DFT results

Task: estimate the DFT-HSE06 result for tellurium-site bismuth (Bi_Te) in tetragonal BeTe4Zn3 (space group I-42m) (on 1 of 16 sublattice sites) (remark: doubtful: it includes the strain energy of another functional's geometry).
Answer: substitutional energy 2.30 eV

Q: What does HSE06+D3 give for a sheet of NaTaOCl4 (space group C2/m) (1 layer)?
A: The cleavage energy Ecl is 0.15 J m-2.

Q: What does DFT-HSE06 give for a neutral indium-site vacancy (V_In) in cubic InScYZn (space group F-43m) (32-atom simulation cell)?
A: The DOS within ~0.4 eV of EF is 0.584 states/eV per atom.

Task: estimate the LAK result for neutral hafnium on the magnesium site (Hf_Mg) in hexagonal HfMgPd2 (space group P63/mmc) (32-atom cell, μi = μi(pure element)) (remark: doubtful: it includes the strain energy of another functional's geometry).
Answer: energy of formation 0.64 eV

Task: estimate the DFT-r2SCAN result for indium-site zinc (Zn_In) in cubic AuInSn (space group F-43m) (on 1 of 8 sublattice sites).
Answer: cell length a 6.591 Å, average distance from the dopant site to its 4 nearest neighbors 2.774 Å and atomic volume change ΔΩ/Ω0 -1.817 %

Q: What does vdW-DF3-opt2 give for a neutral arsenic-site vacancy (V_As) (site 3 of 4) in triclinic As3Ga2In (space group P1) (36-atom cell, μi = μi(pure element)) (remark: doubtful: it includes the strain energy of another functional's geometry)?
A: The energy of formation is 2.34 eV.

Task: estimate the DFT-r2SCAN result for selenium-site antimony (Sb_Se) (site 1 of 3) in hexagonal AgLa3Se7Si (space group P63) (on 1 of 28 sublattice sites).
Answer: substitutional energy 2.93 eV

Task: estimate the DFT-PBEsol result for tetragonal AlPo2Tl (space group I4/mcm).
Answer: lowest q = 0 optical phonon frequency ν_opt (minus sign if imaginary) 20.15 cm-1

Q: What does DFT-PBEsol give for a tetragonal HfRh2Y2(100) slab (space group P4/mbm) (film thickness 13.9 Å)?
A: The E_vac − EF is 3.35 eV.

Task: estimate the DFT-PBEsol result for Al substituting for Fe (12-fold site) in Fe2Ge (space group P-62m) (1 in 18).
Answer: substitutional energy 0.40 eV

Task: estimate the DFT-PBEsol result for nitrogen-site carbon (C_N) (next to 3 Al and 1 Mo) in trigonal AlMoN2 (space group P3m1) (C doping level: 25%).
Answer: DOS within ~0.4 eV of EF 0.448 states/eV per atom

Q: What does DFT-HSE06 give for rhombohedral Ni2PdPt (space group R3m)?
A: The net magnetization is 0.64 μB per atom.